First-principles data

Calculations on a Si-site vacancy near SiO2 on Si(001), model #3 (2.1 Å into the Si from interface 1, at a site bonded to 4 Si) with TASK (remark: one site in one model; one charge is only metastable; the defect moves or rebonds away from this site; includes a wider rearrangement of the stack; its rebonding leaves an atom further out short of a bond; the same calculation in HSE06 missed its lab check) yield an energy of the +2/+1 charge transition level above the valence-band maximum of silicon of -0.46 eV and an energy of the -1/-2 charge transition level above the valence-band maximum of silicon of 1.12 eV.
Calculations on an O vacancy near the interface of HfO2/SiO2 on Si(001) (model 2) (1.0 Å into the amorphous SiO2 from interface 1, the upper (001) face of Si against SiO2) with HSE06 (remark: one site in one model; one charge is only metastable; this method missed its lab check) yield an energy of the +2/0 charge transition level above the valence-band maximum of silicon of -0.82 eV and an energy of the +1/0 charge transition level above the valence-band maximum of silicon of -1.87 eV.
Calculations on an interstitial H atom near the interface of a Si4O5N2 layer on Si(001) (8.2 Å into the Si from interface 2, bonded to 2 Si at charge +1, bonded to 1 Si at charge -1) with HSE06 (remark: one site in one model; a metastable level; its depth differs with its charge; this method missed its lab check) yield an energy of the 0/-1 charge transition level above the valence-band maximum of silicon of 0.76 eV and a (0/-1) charge transition level below the CBM of Si of 0.37 eV.
Calculations on a Si vacancy near the interface of Si3N4 on Si(001) (3.8 Å into the Si from interface 1, at a site bonded to 4 Si) with HISS (remark: one site in one model; a metastable level in HSE06; the defect moves or rebonds away from this site; includes a wider rearrangement of the stack; the carrier is trapped on other atoms nearby; not converged with the cell's size; the same calculation in HSE06 missed its lab check) yield an energy of the +1/0 charge transition level above the valence-band maximum of silicon of 0.04 eV.
With TASK, we obtain for a silicon vacancy (V_Si) in the vicinity of the Si(001)-HfO2 interface (3.0 Å into the Si from interface 2, the lower (001) face of Si against HfO2, at a site bonded to 4 Si) (remark: one site in one model; a broken-symmetry spin state; the same calculation in HSE06 missed its lab check) an energy of the 0/-1 charge transition level above the valence-band maximum of silicon of 0.55 eV.